According to PBEsol on r²SCAN geometries, solute Ti atoms in V₂N (P3̄1m, trigonal) (element-rich limits at μ_i = μ_i(pure element) or where a vacancy formation energy reaches zero, other compounds neglected) (remark: not checked against measurements; this route is in doubt) has an equilibrium E_a for interstitial diffusion from the ground-state site, V-rich of 6.75 eV and an equilibrium E_a for interstitial diffusion from the ground-state site, N-rich of 8.43 eV.

At the optB86b-vdW on r²SCAN geometries level, dissolved W in NiSi2 (Fm-3m) (rich limits set by the pure elements or spontaneous vacancies, ignoring other compounds) (remark: not checked against measurements) shows an equilibrium E_a for interstitial diffusion from the ground-state site, Ni-rich of 5.09 eV and an equilibrium E_a for interstitial diffusion from the ground-state site, Si-rich of 5.09 eV.

At the RPBE on r²SCAN geometries level, solute Li atoms in W₂C (P3̄1m, trigonal) (element-rich limits at μ_i = μ_i(pure element) or where a vacancy formation energy reaches zero, other compounds neglected) (remark: not checked against measurements) shows an equilibrium E_a for interstitial diffusion from the ground-state site, W-rich of 4.66 eV and an equilibrium E_a for interstitial diffusion from the ground-state site, C-rich of 4.72 eV.

According to PBEsol on r²SCAN geometries, dissolved Zn in Ni2Si (Pnma) (rich limits set by the pure elements or spontaneous vacancies, ignoring other compounds) (remark: not checked against measurements) has an equilibrium E_a for interstitial diffusion from the ground-state site, Ni-rich of 5.57 eV and an equilibrium E_a for interstitial diffusion from the ground-state site, Si-rich of 4.39 eV.

At the PBEsol on r²SCAN geometries level, solute Ta atoms in IrO₂ (P4₂/mnm, tetragonal) (element-rich limits at μ_i = μ_i(pure element) or where a vacancy formation energy reaches zero, other compounds neglected) (remark: not checked against measurements; this route is in doubt) shows an equilibrium E_a for interstitial diffusion from the ground-state site, Ir-rich of 7.01 eV and an equilibrium E_a for interstitial diffusion from the ground-state site, O-rich of 9.67 eV.

At the optB86b-vdW on r²SCAN geometries level, dissolved Re in Ta2C (P-3m1) (rich limits set by the pure elements or spontaneous vacancies, ignoring other compounds) (remark: not checked against measurements) shows an equilibrium E_a for interstitial diffusion from the ground-state site, Ta-rich of 8.61 eV and an equilibrium E_a for interstitial diffusion from the ground-state site, C-rich of 9.61 eV.

At the PBEsol on r²SCAN geometries level, solute In atoms in MoN (Pnma, orthorhombic) (element-rich limits at μ_i = μ_i(pure element) or where a vacancy formation energy reaches zero, other compounds neglected) (remark: not checked against measurements; the perfect host can distort, which makes this less sure; this route is in doubt) shows an equilibrium E_a for interstitial diffusion from the ground-state site, Mo-rich of 10.66 eV and an equilibrium E_a for interstitial diffusion from the ground-state site, N-rich of 11.73 eV.

According to RPBE on r²SCAN geometries, solute Li atoms in Nb (Im3̄m, cubic) (remark: the same calculation in r2SCAN missed its lab check; this route is in doubt) has an activation energy for interstitial diffusion at equilibrium, referenced to the most stable site of 2.14 eV.

According to RPBE on r²SCAN geometries, solute Sn atoms in HfB₂ (P6/mmm, hexagonal) (element-rich limits at μ_i = μ_i(pure element) or where a vacancy formation energy reaches zero, other compounds neglected) (remark: not checked against measurements; may not be converged with the cell's size; this route is in doubt) has an equilibrium E_a for interstitial diffusion from the ground-state site, Hf-rich of 9.94 eV and an equilibrium E_a for interstitial diffusion from the ground-state site, B-rich of 12.49 eV.

At the PBEsol on r²SCAN geometries level, dissolved Nb in Mo3Si (Pm-3n) (rich limits set by the pure elements or spontaneous vacancies, ignoring other compounds) (remark: not checked against measurements) shows an equilibrium E_a for interstitial diffusion from the ground-state site, Mo-rich of 9.23 eV and an equilibrium E_a for interstitial diffusion from the ground-state site, Si-rich of 9.72 eV.

At the PBEsol on r²SCAN geometries level, solute Be atoms in Ta (P4₂/mnm, tetragonal) (remark: the same calculation in r2SCAN missed its lab check) shows an activation energy for interstitial diffusion at equilibrium, referenced to the most stable site of 2.00 eV.

At the optB86b-vdW on r²SCAN geometries level, solute Ir atoms in TaC (Fm3̄m, cubic) (element-rich limits at μ_i = μ_i(pure element) or where a vacancy formation energy reaches zero, other compounds neglected) (remark: not checked against measurements) shows an equilibrium E_a for interstitial diffusion from the ground-state site, Ta-rich of 7.47 eV and an equilibrium E_a for interstitial diffusion from the ground-state site, C-rich of 8.07 eV.

At the r2SCAN level, solute Ir atoms in TiC (Fm3̄m, cubic) (element-rich limits at μ_i = μ_i(pure element) or where a vacancy formation energy reaches zero, other compounds neglected) (remark: not checked against measurements) shows an equilibrium E_a for interstitial diffusion from the ground-state site, Ti-rich of 6.89 eV and an equilibrium E_a for interstitial diffusion from the ground-state site, C-rich of 7.69 eV.

At the r2SCAN level, solute Sn atoms in IrSi (Pnma, orthorhombic) (element-rich limits at μ_i = μ_i(pure element) or where a vacancy formation energy reaches zero, other compounds neglected) (remark: not checked against measurements) shows an equilibrium E_a for interstitial diffusion from the ground-state site, Ir-rich of 5.27 eV and an equilibrium E_a for interstitial diffusion from the ground-state site, Si-rich of 4.43 eV.

At the RPBE on r²SCAN geometries level, solute Au atoms in RuSi (Pm3̄m, cubic) (element-rich limits at μ_i = μ_i(pure element) or where a vacancy formation energy reaches zero, other compounds neglected) (remark: not checked against measurements; this route is in doubt) shows an equilibrium E_a for interstitial diffusion from the ground-state site, Ru-rich of 6.80 eV and an equilibrium E_a for interstitial diffusion from the ground-state site, Si-rich of 6.66 eV.

According to PBEsol on r²SCAN geometries, solute Cu atoms in Ni₃Si (Pm3̄m, cubic) (element-rich limits at μ_i = μ_i(pure element) or where a vacancy formation energy reaches zero, other compounds neglected) (remark: not checked against measurements) has an equilibrium E_a for interstitial diffusion from the ground-state site, Ni-rich of 3.98 eV and an equilibrium E_a for interstitial diffusion from the ground-state site, Si-rich of 4.68 eV.

At the PBEsol on r²SCAN geometries level, solute Ga atoms in Ta₄N₅ (I4/m, tetragonal) (element-rich limits at μ_i = μ_i(pure element) or where a vacancy formation energy reaches zero, other compounds neglected) (remark: not checked against measurements; this route is in doubt) shows an equilibrium E_a for interstitial diffusion from the ground-state site, Ta-rich of 4.64 eV and an equilibrium E_a for interstitial diffusion from the ground-state site, N-rich of 6.59 eV.

At the PBEsol on r²SCAN geometries level, solute V atoms in NbSi₂ (P6₂22, hexagonal) (element-rich limits at μ_i = μ_i(pure element) or where a vacancy formation energy reaches zero, other compounds neglected) (remark: not checked against measurements) shows an equilibrium E_a for interstitial diffusion from the ground-state site, Nb-rich of 4.05 eV and an equilibrium E_a for interstitial diffusion from the ground-state site, Si-rich of 6.02 eV.

At the r2SCAN level, dissolved Be in ZrB2 (P6/mmm) (rich limits set by the pure elements or spontaneous vacancies, ignoring other compounds) (remark: not checked against measurements; may not be converged with the cell's size; this route is in doubt) shows an equilibrium E_a for interstitial diffusion from the ground-state site, Zr-rich of 8.05 eV and an equilibrium E_a for interstitial diffusion from the ground-state site, B-rich of 6.45 eV.

At the PBEsol on r²SCAN geometries level, solute Ni atoms in VN (P6̄m2, hexagonal) (element-rich limits at μ_i = μ_i(pure element) or where a vacancy formation energy reaches zero, other compounds neglected) (remark: not checked against measurements) shows an equilibrium E_a for interstitial diffusion from the ground-state site, V-rich of 6.57 eV and an equilibrium E_a for interstitial diffusion from the ground-state site, N-rich of 9.33 eV.

According to optB86b-vdW on r²SCAN geometries, solute Ni atoms in TaN (P6̄2m, hexagonal) (element-rich limits at μ_i = μ_i(pure element) or where a vacancy formation energy reaches zero, other compounds neglected) (remark: not checked against measurements; may not be converged with the cell's size; this route is in doubt) has an equilibrium E_a for interstitial diffusion from the ground-state site, Ta-rich of 3.84 eV and an equilibrium E_a for interstitial diffusion from the ground-state site, N-rich of 6.52 eV.

According to PBEsol on r²SCAN geometries, dissolved Cd in ZrSi2 (Cmcm) (rich limits set by the pure elements or spontaneous vacancies, ignoring other compounds) (remark: not checked against measurements) has an equilibrium E_a for interstitial diffusion from the ground-state site, Zr-rich of 5.12 eV and an equilibrium E_a for interstitial diffusion from the ground-state site, Si-rich of 3.98 eV.

At the optB86b-vdW on r²SCAN geometries level, solute Si atoms in Nb₄N₃ (I4/mmm, tetragonal) (element-rich limits at μ_i = μ_i(pure element) or where a vacancy formation energy reaches zero, other compounds neglected) (remark: not checked against measurements) shows an equilibrium E_a for interstitial diffusion from the ground-state site, Nb-rich of 3.68 eV and an equilibrium E_a for interstitial diffusion from the ground-state site, N-rich of 5.47 eV.

According to optB86b-vdW on r²SCAN geometries, solute Rh atoms in HfC (Fm3̄m, cubic) (element-rich limits at μ_i = μ_i(pure element) or where a vacancy formation energy reaches zero, other compounds neglected) (remark: not checked against measurements) has an equilibrium E_a for interstitial diffusion from the ground-state site, Hf-rich of 5.44 eV and an equilibrium E_a for interstitial diffusion from the ground-state site, C-rich of 6.54 eV.

At the optB86b-vdW on r²SCAN geometries level, solute Re atoms in NbN (P6̄m2, hexagonal) (element-rich limits at μ_i = μ_i(pure element) or where a vacancy formation energy reaches zero, other compounds neglected) (remark: not checked against measurements) shows an equilibrium E_a for interstitial diffusion from the ground-state site, Nb-rich of 10.92 eV and an equilibrium E_a for interstitial diffusion from the ground-state site, N-rich of 13.59 eV.

According to PBEsol on r²SCAN geometries, solute Li atoms in MoC (P6̄m2, hexagonal) (element-rich limits at μ_i = μ_i(pure element) or where a vacancy formation energy reaches zero, other compounds neglected) (remark: not checked against measurements) has an equilibrium E_a for interstitial diffusion from the ground-state site, Mo-rich of 3.56 eV and an equilibrium E_a for interstitial diffusion from the ground-state site, C-rich of 3.56 eV.